With ωB97M-V//ωB97X-D3(BJ), we obtain for the reactant complex of the gas-phase abstraction Pt(acac)2 + Cl → Pt(CH3C(O)CHC(CH2)O)(acac) + HCl (doublet; acac: acetylacetonate) (remark: not checked against measurements) a H − H(separated reactants) at 298 K of -123.9 kJ mol⁻¹.
With r²SCAN+rVV10 on rev-vdW-DF2 geometries, we obtain for an ordered monolayer of the alkene C14H28 (Ge-H* + R-CH=CH2 → Ge-CH2CH2R*, R = dodecyl) on Ge(111), with one H on each top Ge atom (3.61 molecules per nm², 1 per cell) (remark: not checked against measurements) a SAM formation energy per molecule vs the unfunctionalized surface and gas-phase precursor (negative if exothermic) of -2.38 eV.
With r²SCAN on r²SCAN+rVV10 geometries, we obtain for a surface Mg atom (bonded to 5 O, and to F of the adsorbate; level with the adsorbate-free surface's top heavy atom) beside intact adsorbed XeF2 on bare (100) face of MgO (areal coverage of 0.71 per square nanometer) (remark: at best metastable, as a reacted form is lower) an atoms-in-molecules (AIM) charge on Mg in the ground state of 1.69 e and a final-state Bader charge of Mg, including the core-hole charge of 2.30 e.
Calculations on a recoiling C atom in SiC in P63mc (4H polytype, on one of the polytype's inequivalent sites, bonded to 4 Si, 192-atom cell at 0 K, kicked about 3° off the line of one of its bonds, away from that neighbour, 68° from pointing at a bonded neighbour, 112° from the c axis, on a line that passes 1.6 Å from the Si atom 3.2 Å ahead, one trajectory after a recoil of 22.6 eV) with r²SCAN molecular dynamics yield a PE at 270.06 fs, referenced to the perfect lattice of 15.63 eV.
With r²SCAN-D4//ωB97X-D3(BJ), we obtain for the gas-phase dissociative electron attachment e⁻ + MnCp(CO)(OH2) → MnCp(OH2)⁻ (as loosely held pieces) + CO (remark: not checked against measurements; a ground state's spin is unsure) a thermodynamic threshold (T = 0 K) of 0.66 eV.
Calculations on an O atom (bonded to 2 In and 2 Zn; 2.81 Å from the defect) at two interstitial H from a split H2 (charge 0; as one H on metal and a hydroxyl; the metals nearest to either H are Zn at 1.7 Å, In at 2.1 Å, In at 2.6 Å, In at 2.8 Å and In at 2.9 Å) in amorphous In-Zn mixed oxide with a molar In-to-Zn ratio of 2:1 with r²SCAN (remark: not checked against measurements; a learned potential made the glass; with the core hole its sign may differ) yield an O 1s XPS binding energy shift (initial-state approximation) referenced to the mean of all O sites in the defect-free film of -0.04 eV and a defect-induced initial-state shift in the O 1s binding energy of the same atom of -0.08 eV.
With HSE06 on r²SCAN geometries, we obtain for an O atom (bonded to 4 In; 3.72 Å from the defect) at interstitial H (charge -1; as a hydroxyl; nearest metals In at 2.4 Å, In at 2.7 Å, In at 2.8 Å, Ga at 2.9 Å and In at 3.4 Å) in amorphous multicomponent oxide with In, Ga and Zn cations in a mole ratio of 10:1:1 (remark: such values missed their lab check; a learned potential made the glass; the structure isn't a minimum in HSE06; it may ionize in a larger cell; metals trap two of the electrons, and in HSE06 such forms are almost never as stable as charge +1; includes a lasting rearrangement of the glass) an oxygen-17 quadrupolar coupling C_Q of -3.79 MHz.
Calculations on CH₃CH₂I* → CH₃CHI* + H* on Mo(110) precovered with 3.6 PF₃/nm² (periodic surface cell of 1.12 square nanometres) with RPBE//rev-vdW-DF2 (remark: not checked against measurements) yield a ΔE_rxn (species adsorbed separately) of 1.54 eV.
With HSE06+D3(BJ)//r²SCAN+rVV10, we obtain for a 6-atom Nb cluster on bare β-Si3N4(0001) (unreacted with the surface) (remark: the same calculation in r2SCAN+rVV10 missed its lab check; an atom lies within the surface; the surface is metastable, as it has a lower form; the flat form isn't level) an energy of the non-flat (heaped or upright) geometry referenced to the flat-lying geometry of -0.27 eV.
Calculations on initially bare anatase TiO2(001), after adsorbing 7.0 HBr per nm² (1.28 nm² cell) with r²SCAN+rVV10 (remark: a rebuilt layer, which a real surface needn't reach; from a provisional projection; the starting surface has a lower form) yield a mean ICOHP of the intact Ti–O back bonds before modification, for surface Ti bonded to 1 Br of the added atoms of -4.40 eV and a mean ICOHP per intact Ti–O back bond in the modified surface, surface Ti carrying 1 added Br of -4.67 eV.
With HSE06 on r²SCAN geometries, we obtain for substitutional Ge on the B site at the B-core 30° Shockley partial in BAs in F4̄3m, No. 216 (Burgers vector 1/6⟨112⟩, line along ⟨110⟩, glide plane (111), core structure: glide set, with its core atoms paired along the line, one defect per 13.5 Å of line) (remark: the same calculation in r2SCAN missed its lab check in Si; includes the potential of a charged line, which depends on the cell) an E_b to the dislocation (q = +1, E_b > 0 attractive) of 1.01 eV.
Calculations on Sr-substituted polar orthorhombic HfO₂ with Sr on 6.25% of cation sites and 3.12% of the O sites vacant to compensate it ((111) film with ε_xx = ε_yy = 0% in the film plane, one Hf₃₀Sr₂O₆₂ SQS supercell, homogeneous reversal via space group Pbcm, O atoms traversing the cation planes) with r²SCAN (remark: the same calculation in r2SCAN+rVV10 missed its lab check; real films switch at far lower fields) yield a forward intrinsic coercive field (maximum-slope estimate from the switching path) of 19.8 MV/cm and an intrinsic coercive field from max. dE/dP along the path, backward switching of 18.9 MV/cm.
Calculations on NbAl₃ in I4/mmm, No. 139 (D0₂₂, compression along [100] with every stress except the axial one relaxed) with GGA-PBEsol (remark: past the first instability in r2SCAN) yield a compressive Cauchy stress at a compressive strain of 12% of 22.0 GPa, a compressive Cauchy stress at a compressive strain of 12.5% of 21.9 GPa, a compressive Cauchy stress at a compressive strain of 13% of 20.9 GPa and a compressive Cauchy stress at a compressive strain of 14% of 17.1 GPa.
With HISS, we obtain for interstitial O near the interface of amorphous Al2O3 on amorphous InGaZnO4 (6.0 Å into the amorphous InGaZnO4 from interface 2, bonded to 2 O at charge +2, bonded to 1 Ga + 3 In + 1 Zn at charge -2, Fermi level at the VBM of amorphous InGaZnO4, against O2 molecules) (remark: one site in one model; not checked against measurements) a formation energy of the -1 charge state of 3.88 eV.
With PBE0-D3(BJ)/SMD//B3LYP-D4, we obtain for Y silicate Y-O scission by HF₂⁻ (Y(OH)₂(H₂O)-OSi(OH)₃ cluster, aqueous phase) (with 3 extra explicit water molecules and 1 M etchant, route where the new group first attaches to the metal) (remark: this method missed its lab check; includes the metal's uptake of water; the metal may hold too few waters; forms with a further bridge, which can be much lower, were left out) a G(TS3, Y-O breaking) − ΣG(isolated reactants) at 25 °C of -66.8 kJ mol⁻¹.
With rev-vdW-DF2, we obtain for the surface reaction AlCl₂I* → AlClI* + Cl* on aluminum-terminated D023-ZrAl₃(110) a length of the breaking Al-Cl bond in the transition state of 2.99 Å, a magnitude of the TS imaginary frequency with the slab atoms held fixed of 75 1/cm, a Q_ads^TS (Bader, net) of -1.44 e and a ZPE difference between transition state and initial state of -0.01 eV.
With RPBE//rev-vdW-DF2, we obtain for the reaction Rh(EtCp)(CO)2* + H* → Rh(CO)2* + EtCpH* on Rh(111) precovered with 10.2 H per nm² (1.57 nm² cell, EtCpH: 1-ethylcyclopentadiene) (remark: the barrier may be too high, as the path starts above the reactants' lowest state; the clean surface's value is doubtful; the clean surface's cell may differ in width) a transition-state energy relative to that on the clean surface, both referenced to the gas phase of 0.91 eV.
Calculations on an O atom (bonded to 1 In and 3 Ga; 2.78 Å from the defect) at an O vacancy with one H 2.7 Å away (charge -1; as H on metal; the missing O was bonded to 1 Ga and 2 Zn; the metals nearest to the vacant site are Ga at 1.4 Å, Zn at 1.8 Å, Ga at 2.9 Å, Zn at 3.4 Å and Ga at 3.7 Å) in amorphous InGaZnO4 of low density (5.53 g/cm³) with r²SCAN (remark: not checked against measurements; a learned potential made the glass; metals trap two of the electrons, and in HSE06 such forms are almost never as stable as charge +1; without the cell's charged background, about 0.2 eV higher per unit of positive charge; with the core hole its sign may differ) yield an O 1s XPS binding energy shift (initial-state approximation) referenced to the mean of all O sites in the defect-free film of 0.59 eV and a defect-induced initial-state shift in the O 1s binding energy of the same atom of 0.18 eV.
Calculations on Be_Zn in inverse spinel Zn₂SnO₄ in P4₁22, No. 91 (Wyckoff 4a site, 6-fold coordinated by O, mean neighbour distance 2.13 Å) with DD-RSH-CAM (remark: the carriers may be the host's own; a charge may not be stable) yield a maximum stable charge state, q_max of 2 e.
With harmonic transition-state theory on r²SCAN+rVV10//rev-vdW-DF2, we obtain for the reaction H2* → 2 H* on Si-terminated tetragonal WSi2(112) precovered with 12.1 O per nm² (1.24 nm² cell) (remark: the same calculation in rev-vdW-DF2 missed its lab check on clean surfaces' barriers; the surface itself rearranges; the barrier may be too high, as the path starts above the reactants' lowest state; the layer rearranges into a higher form than its reference, and a lower one may exist; may include a further rebuilding of the surface) a log10 of the forward rate constant in s⁻¹ at 200 °C of 3.6, a log10 of the forward rate constant in s⁻¹ at 300 °C of 4.8 and a log10 of the forward rate constant in s⁻¹ at 400 °C of 5.6.
With RPBE at r²SCAN's lattice, we obtain for the N_P-Hᵢ complex in GaP (charge +1, C3v symmetry, local vibrational mode: the 2nd highest of 4, a bend or wag of H across its bond to N, 2-fold degenerate) a vibrational wavenumber in the harmonic approximation using a cell with 64 sites and a single k point of 844 1/cm.
Calculations on CH₃CHI(ads) on Ir(111) at a preadsorbed hfac coverage of 1.9 nm⁻² (1.61 nm² cell, hfac: hexafluoroacetylacetonate) with rev-vdW-DF2 yield a d(C_ads–Ir_surf), shortest of 2.06 Å, a d(I_ads–Ir_surf), shortest of 2.65 Å, a C–H bond distance in the adsorbate of 1.10 Å, an internal C-C bond length of the adsorbate of 1.51 Å and a C–I bond distance in the adsorbate of 2.30 Å.
With ωB97M-V/SMD//B3LYP-D4, we obtain for Si-Si scission of SiH(NH₂)₂-SiH₃ by HF, aqueous phase, Si-rich SiN_x cluster model (3 added explicit waters, c(etchant) = 1 mol/L, along the associative path) (remark: this method missed its lab check) a ΔE_el(separated reactants → reactant complex) of -53.4 kJ mol⁻¹, an electronic energy of TS1 (Si–F bond formation) relative to the isolated reactants of -52.8 kJ mol⁻¹, an E_el(INT1, adduct) − E_el(separated reactants) of -110.2 kJ mol⁻¹, a TS2 electronic energy (2 × H transfer, vs. free reactants) of -52.9 kJ mol⁻¹, an electronic energy of the addition intermediate Int2 relative to the separated-reactant asymptote of -61.8 kJ mol⁻¹ and an electronic energy of the third transition state (formation of the Si–O bond) with respect to the isolated reactants of -56.7 kJ mol⁻¹.
With r²SCAN, we obtain for an O atom (of a hydroxyl; neighbours Zn at 2.06 Å (which has 4 O), Zn at 2.15 Å (4 O), In at 2.25 Å (6 O); H at 0.973 Å; 0.97 Å from the defect) at interstitial H (charge +1; as a hydroxyl; nearest metals Zn at 2.4 Å, Zn at 2.5 Å, In at 2.6 Å, Ga at 2.6 Å and Ga at 2.8 Å) in amorphous multicomponent oxide with In, Ga and Zn cations in a mole ratio of 4:1:1 (remark: not checked against measurements; a learned potential made the glass; without the cell's charged background, about 0.2 eV higher per unit of positive charge; with the core hole its sign may differ) an O 1s XPS binding energy shift (initial-state approximation) referenced to the mean of all O sites in the defect-free film of 1.27 eV and a defect-induced initial-state shift in the O 1s binding energy of the same atom of 1.91 eV.
With HSE06 on r²SCAN geometries, we obtain for an O atom (bonded to 2 In and 2 Zn; 3.69 Å from the defect) at an O vacancy holding one H (charge -1; as H on metal; the missing O was bonded to 3 In and 1 Ga; nearest metals In at 2.2 Å, In at 2.6 Å, Ga at 2.7 Å, In at 2.8 Å and In at 3.3 Å) in amorphous multicomponent oxide with In, Ga and Zn cations in a mole ratio of 5:1:6 (remark: such values missed their lab check; a learned potential made the glass; it may ionize in a larger cell; metals trap two of the electrons, and in HSE06 such forms are almost never as stable as charge +1) an oxygen-17 quadrupolar coupling C_Q of 1.56 MHz.
Calculations on a Ga atom (bonded to 4 O; to 5 O without the defect; 2.41 Å from the defect) at an O vacancy (charge 0; the missing O was bonded to 3 In and 1 Ga; nearest metals In at 1.6 Å, In at 2.0 Å, Ga at 2.4 Å, In at 2.4 Å and In at 3.7 Å) in amorphous In-Ga mixed oxide with a molar In-to-Ga ratio of 1:1 with LAK on r²SCAN geometries (remark: such values missed their lab check; a learned potential made the glass) yield a NQCC C_Q for Ga-71 of 27.0 MHz.
Calculations on gaseous MoH(CO)3 (name: tricarbonylhydridomolybdenum) with G0W0@ωB97X-D3(BJ)//ωB97X-D3(BJ) (remark: not checked against measurements) yield an E_B of occupied level 13 (numbered from the HOMO, degenerate levels grouped) of 19.1 eV and an E_B of occupied level 14 (numbered from the HOMO, degenerate levels grouped) of 34.4 eV.
Calculations on an O atom (bonded to 1 Si at 1.64 Å and 2 Ga at 1.94 to 1.96 Å; 0.6 Å into the β-Ga2O3 from the interface) in a stack of a-SiO₂/(001) β-Ga₂O₃ heterostructure with HSE06 (remark: one small model of the interface) yield an O IAO charge (ground state) of -0.82 e.
Calculations on HfOsP in P-62m with TASK (remark: not checked against measurements; the lattice has imaginary phonons at 295 K in one or more functionals) yield a total Fermi surface area, summed over both spins of 18.7 Å⁻², a v_F (Fermi-surface average) of 3.58 ×10⁵ m/s and a DOS at E_F of 0.648 states/(eV atom).
Calculations on Sb_N in AlN (charge -1, spin 1/2, about Cs symmetry, nucleus: Al with 4 N at 1.86 to 1.90 Å, 4.92 Å from the atom with the most spin, mean of 2 alike) with r²SCAN on HSE06 geometries (remark: the sign means little, as η is near 1) yield a ²⁷Al quadrupolar coupling constant of -2.28 MHz.
Calculations on Al diffusing by the vacancy mechanism in Ni₂Si in Pnma, No. 62 (substitutional on the Ni site, paired with a Ni vacancy, b < a < c setting) with RPBE on r²SCAN geometries (remark: the same calculation in r2SCAN missed its lab check) yield a Q at fixed vacancy concentration of 1.05 eV.
With rev-vdW-DF2//r²SCAN+rVV10, we obtain for the reaction Ga(C2H5)3(g) → Ga(C2H5)2* + C2H5* (dissociative adsorption; Ga(C2H5)2 goes to the N rest atom and C2H5 to the In adatom) at an adatom and the nearest rest atom (bare In and bare N) on clean InN(000-1)-2×2 with In adatoms (1.30 nm² cell) (remark: not checked against measurements) an adsorption energy prior to reaction, negative for binding of -2.00 eV and an overall reaction energy, from the separated reactants to the product of -2.99 eV.